Computed values

We ran PBEsol+DMFT on tetragonal Fe5Pt2PdNi2 [#123] and found that its largest persistent d-electron local moment in the paramagnet is 2.526 μB and its maximum short-time (τ = 0) d-shell moment is 2.758 μB. We ran PBEsol+DMFT on hexagonal Pt7Pd2 [#189] and found that its largest persistent d-electron local moment in the paramagnet is 0.091 μB, its maximum short-time (τ = 0) d-shell moment is 0.795 μB and its effective mass enhancement is 1.033. When rhombohedral V2WFe2 [#166] is calculated with PBEsol+DMFT, the largest persistent d-electron local moment in the paramagnet is 1.114 μB, the maximum short-time (τ = 0) d-shell moment is 2.082 μB and the effective mass enhancement is 2.201. We ran PBEsol+DMFT on orthorhombic ordered Mo0.5W0.5IrCo2 [#38] and found that its largest persistent d-electron local moment in the paramagnet is 0.325 μB, its maximum short-time (τ = 0) d-shell moment is 1.763 μB and its effective mass enhancement is 1.471. We ran PBEsol+DMFT on tetragonal CaCoNiSi2 [#119] and found that its largest persistent d-electron local moment in the paramagnet is 0.268 μB, its maximum short-time (τ = 0) d-shell moment is 1.373 μB and its effective mass enhancement is 1.315. When Li2CrCl4 [C2/m] is calculated with PBEsol+DMFT, the largest persistent d-electron local moment in the paramagnet is 3.950 μB and the maximum short-time (τ = 0) d-shell moment is 4.001 μB. We ran PBEsol+DMFT on tetragonal CoPt3Al12 [#123] and found that its largest persistent d-electron local moment in the paramagnet is 0.186 μB, its maximum short-time (τ = 0) d-shell moment is 1.378 μB and its effective mass enhancement is 1.071. We ran PBEsol+DMFT on monoclinic ordered Ba0.5Ca0.5Mn2As2 [#6] and found that its largest persistent d-electron local moment in the paramagnet is 3.138 μB and its maximum short-time (τ = 0) d-shell moment is 3.393 μB. When trigonal Pt3Ir2Co5 [#156] (+0.75% biaxial strain in the (0001) plane) is calculated with PBEsol+DMFT, the largest persistent d-electron local moment in the paramagnet is 1.229 μB, the maximum short-time (τ = 0) d-shell moment is 1.766 μB and the effective mass enhancement is 2.454. When orthorhombic SrCu2O3 [#59] (at 5 GPa) is calculated with PBEsol+DMFT, the largest persistent d-electron local moment in the paramagnet is 0.784 μB and the maximum short-time (τ = 0) d-shell moment is 0.916 μB. We ran PBEsol+DMFT on tetragonal Ti2Zr2O [#123] (-0.8% biaxial strain in the (110) plane) and found that its largest persistent d-electron local moment in the paramagnet is 0.307 μB, its maximum short-time (τ = 0) d-shell moment is 1.674 μB and its effective mass enhancement is 1.210. We ran PBEsol+DMFT on cubic Mn2CoGe [#216] (at 4 GPa) and found that its largest persistent d-electron local moment in the paramagnet is 2.931 μB and its maximum short-time (τ = 0) d-shell moment is 3.222 μB. We ran PBEsol+DMFT on FeCoNi3 [R3m] (at 16 GPa) and found that its largest persistent d-electron local moment in the paramagnet is 1.568 μB, its maximum short-time (τ = 0) d-shell moment is 2.268 μB and its effective mass enhancement is 2.387. We ran PBEsol+DMFT on HfCoSi [Pnma] (+5.4% shear strain between [001] and [100]) and found that its largest persistent d-electron local moment in the paramagnet is 0.166 μB, its maximum short-time (τ = 0) d-shell moment is 1.404 μB and its effective mass enhancement is 1.209. We ran PBEsol+DMFT on CrRh3 [Pm-3m] (+2% biaxial strain in the (001) plane, other dimensions held) and found that its largest persistent d-electron local moment in the paramagnet is 1.936 μB, its maximum short-time (τ = 0) d-shell moment is 2.799 μB and its effective mass enhancement is 2.801. We ran PBEsol+DMFT on trigonal Ni7Cu2 [#162] and found that its largest persistent d-electron local moment in the paramagnet is 0.320 μB, its maximum short-time (τ = 0) d-shell moment is 1.025 μB and its effective mass enhancement is 2.211. When rocksalt niobium carbide [#225] is calculated with PBEsol+DMFT, the largest persistent d-electron local moment in the paramagnet is 0.036 μB, the maximum short-time (τ = 0) d-shell moment is 1.653 μB and the effective mass enhancement is 1.058. We ran PBEsol+DMFT on monoclinic Sc3MoN4 [#13] and found that its largest persistent d-electron local moment in the paramagnet is 0.238 μB, its maximum short-time (τ = 0) d-shell moment is 1.732 μB and its effective mass enhancement is 1.270. We ran PBEsol+DMFT on hexagonal V3N [#182] and found that its largest persistent d-electron local moment in the paramagnet is 0.258 μB, its maximum short-time (τ = 0) d-shell moment is 1.867 μB and its effective mass enhancement is 1.352. When cubic VO2 (vanadium dioxide) [#205] is calculated with PBEsol+DMFT, the largest persistent d-electron local moment in the paramagnet is 0.988 μB, the maximum short-time (τ = 0) d-shell moment is 1.547 μB and the effective mass enhancement is 6.134. When cubic ordered Ba0.5Ca0.5Ta0.5Nb0.5O3 [#216] is calculated with PBEsol+DMFT, the largest persistent d-electron local moment in the paramagnet is 0.314 μB, the maximum short-time (τ = 0) d-shell moment is 1.566 μB and the effective mass enhancement is 1.242. We ran PBEsol+DMFT on IrMn3Ag2 [Pm] and found that its largest persistent d-electron local moment in the paramagnet is 3.700 μB and its maximum short-time (τ = 0) d-shell moment is 3.827 μB. We ran PBEsol+DMFT on hexagonal iron germanide and found that its largest persistent d-electron local moment in the paramagnet is 1.189 μB, its maximum short-time (τ = 0) d-shell moment is 2.014 μB and its effective mass enhancement is 2.911. When MnV2B4 [Immm] is calculated with PBEsol+DMFT, the largest persistent d-electron local moment in the paramagnet is 1.278 μB and the maximum short-time (τ = 0) d-shell moment is 2.211 μB.